Computed values

crystal & symmetry & case & observed & theory & index of refraction at 589 nm (excitons included) \\
\hline
Zn3Ga3Si2TaO14 & P321 & - & - & HSE06+BSE & 1.946 \\
ilmenite-type calcium stannate & - & biaxial ε$_∥$ = -1.5%, (0001) plane & - & HSE06+BSE & 1.996 \\
MgTe & F-43m & - & - & HSE06+BSE & 2.747 \\
InSiO$_3$ & P$\bar{3}$1m, No. 162 & -3% [1$\bar{1}$00] uniaxial strain, lateral dimensions fixed & - & G0W0+BSE & 1.892 \\
CaY$_2$O$_4$ & Fd$\bar{3}$m, No. 227 & cell parameters taken from CaLa$_2$O$_4$ & - & HSE06+BSE & 1.988 \\
wurtzite-derived zinc silicon nitride & - & - & ZnSiN2 (Pna21): refractive index 2.18 (film, at 676.4 nm, in the basal plane, TM guided mode, assumed to be n_y) & HSE06+BSE & 2.297 \\
OII-hafnium oxide & - & biaxial ε$_∥$ = -3%, (001) plane & unstrained HfO2 (phase not stated): refractive index 1.95 (infrared) & HSE06+BSE & 2.348 \\
Mg$_2$HfGeO$_6$ & R3, No. 146 & uniaxial strain ε = +3.6% along [0001] & - & HSE06+BSE & 2.006 \\
MgBe$_3$Se$_4$ & P$\bar{4}$3m, No. 215 & under biaxial strain of +3% in the (001) plane, other dimensions fixed & - & HSE06+BSE & 2.591 \\
Ga$_4$B$_3$P$_7$ & R3, No. 146 & - & - & HSE06+BSE & 3.546 \\
C2H6Mg & P21/c & - & - & G0W0+BSE & 1.889 \\
orthorhombic magnesium silicon nitride & Pna2$_1$, No. 33 & uniaxial strain ε = +0.8% along [001] & - & HSE06+BSE & 2.154 \\